amorphous SiO2 with 4.1 OH per nm², reaction O-H* + MoCl5 → O-MoCl4* + HCl at a full inhibitor layer of phenylphosphonic acid (bound by PhPO3H2 + OH* → PC6H6O3* + H2O; 3.4 per nm²), 1.45 nm² cell, gas at 10 Pa by transition-state theory on optB88-vdW//r2SCAN+rVV10 (remark: not checked against measurements; from a constrained structure, not a true saddle; one patch of a glass that a learned potential made; the slab has a lower form; with estimated vibrations) → log10 of the rate constant of the reaction from the adsorbed state in s⁻¹ (400 °C) -20.5